{"formula": "trimethylsilylated α-cristobalite SiO2(101) with 2.4 OSiMe3 and 2.4 OH per nm²", "case": "etch step (*O)Si(CH3)3 + HI(g) → (*O)SiI(CH3)2 + CH4(g) (HI replacing CH3), 1.63 nm² cell", "xc": "rev-vdW-DF2//r2SCAN+rVV10", "remark": "not checked against measurements", "reactant adsorption energy before reaction (negative means binding) [eV]": -0.15, "reaction energy from the separated reactants to the separated products [eV]": -0.98, "lowest reaction energy found among the sites, separated reactants to separated products [eV]": -1.02, "energy of reaction from the isolated reactants to the adsorbed products, without desorption [eV]": -1.15, "reaction energy of the product desorption step [eV]": 0.17}
{"formula": "H-terminated Si(100)-(2×1), one H per dimer atom", "case": "etch step F2(g) → 2 F (together on a further Si), with the surface's Si-Si and Si-H parted (the first reaction of F2 near the Si-Si dimer bond of (*Si)2(*SiH)SiF), 1.18 nm² cell", "xc": "RPBE//r2SCAN+rVV10", "remark": "not checked against measurements", "reactant adsorption energy before reaction (negative means binding) [eV]": 0.06}